Computed values

[ωB97M-V//ωB97X-D3(BJ)] gaseous Pt(C2Me2)(CO), name: (2-butyne)(carbonyl)platinum (remark: not checked against measurements): adiabatic electron affinity = 0.66 eV
[PBE0-D3(BJ)//ωB97X-D3(BJ)] the gas-phase oxidative addition MoHCp(CO)2 + SiH2Cl2 → MoH2(SiHCl2)Cp(CO)2 (remark: the same calculation in ωB97M-V missed its lab check on transition metals' reaction enthalpies; the bond is only partly broken in the product): reaction enthalpy ΔHr (298 K) = -177.4 kJ/mol
[r2SCAN on r2SCAN+rVV10 geometries] Al3O3N (amorphous), reaction Al-O + NH3 → Al-NH2 + H-O of one molecule with one Al-O bond, lowest found in a search over such bonds (remark: barely checked against measurements; a learned potential made the glass; probably about 0.2 eV too low, to judge by coupled cluster on molecules; the search is unsure in glasses with a metal; the attacked bond doesn't fully break; a higher saddle may lie on the way): E(TS) − E(free molecule) − E(empty glass) = 1.28 eV
[optB88-vdW//rev-vdW-DF2] surface reaction Co(CH2CHCH2)(CO)3* + H* ⟶ Co(CO)3* + CH3CHCH2* on the Co/Si-terminated CoSi2(110) slab (remark: this method puts whole depositions too far uphill; an adsorbed state has a lower form, perhaps behind a barrier): reaction energy relative to isolated adsorbed species, without coadsorbate interactions = -2.96 eV
[PBEsol] Re5 cluster adsorbed on monolayer WS2, unreacted with the surface (remark: the same calculation in r2SCAN+rVV10 missed its lab check): ΔE(upright or heaped − flat-lying) = -2.67 eV
[HISS] an O vacancy with added NH near the interface of amorphous SiO2 on amorphous InGaZnO4 (model 2), 6.6 Å into the amorphous InGaZnO4 from interface 1 (remark: one site in one model; a nearby site is lower; a lower state of another sort isn't counted; a lower structure may be missing; the passivant doesn't stay bonded at the defect; its depth differs with its charge; not checked against measurements): BE relative to a free NH radical (positive = bound), charge state +2 initial and final = 2.49 eV, energy gain upon attaching a gas-phase NH radical (EF − E_VBM = 0 in amorphous InGaZnO4) = 2.49 eV
[r2SCAN] a-In–Ga–Zn–O with cation ratio In:Ga:Zn = 10:1:1, O atom (bonded to 3 In and 1 Zn; 2.47 Å from the defect) at an O vacancy with one H 3.6 Å away (charge -1; as H on metal; the missing O was bonded to 3 In and 1 Zn; the metals nearest to the vacant site are In at 1.7 Å, In at 2.0 Å, In at 2.3 Å, In at 3.5 Å and In at 3.9 Å) (remark: not checked against measurements; a learned potential made the glass; it may ionize in a larger cell; metals trap two of the electrons, and in HSE06 such forms are almost never as stable as charge +1; without the cell's charged background, about 0.2 eV higher per unit of positive charge; with the core hole its sign may differ): O 1s binding energy shift without final-state effects, relative to the O average in the defect-free film = -0.32 eV, change in the atom's initial-state O 1s binding energy on introducing the defect = -0.04 eV
[r2SCAN+rVV10//rev-vdW-DF2] AlCl3 adsorbed on Al-terminated RuAl(100) precovered with 1.9 dmbd per nm², 1.61 nm² cell, dmbd: 2,3-dimethylbutadiene (remark: the same calculation in rev-vdW-DF2 missed its lab check on clean surfaces): binding energy to the surface (negative if bound) = -2.63 eV
[HSE06 on r2SCAN geometries] GaAs [F-43m], Te on As's site at the As core of the Frank partial of vacancy type, Burgers vector 1/3⟨111⟩, line along ⟨110⟩, fault plane (111), lowest core structure found, one defect per 16.0 Å of line (remark: not checked against measurements; includes the potential of a charged line, which depends on the cell): +1/-1 charge-state transition energy at the dislocation core, referenced to the bulk valence band edge = 0.82 eV
[ωB97M-V without VV10//ωB97X-D3(BJ)] gaseous Ti(NMe2)3(OSiH3), name: tris(dimethylamido)(siloxo)titanium: μ = 1.94 D
[ωB97M-V/C-PCM//B3LYP-D4] the aqueous reaction S(O)2(OH)(OOH) + Si(OH)3(GeH3) → H2SO4 + Si(OH)3(OGeH3), undissociated molecules at 1 mol/L in pure water, no explicit solvent (remark: checked against only a few measurements): Gibbs free energy of reaction at 25 °C = -488.3 kJ/mol
[r2SCAN+rVV10] zinc blende Al0.67Sc0.33N with Zn on 8.33% of the cation sites and Si on 8.33% of the cation sites, stress-free, one quasi-random Al24Sc16Si4Zn4N48 cell (remark: the same calculation in HSE06 missed its lab check): calculated E_gap (counting any defect levels) = 2.4 eV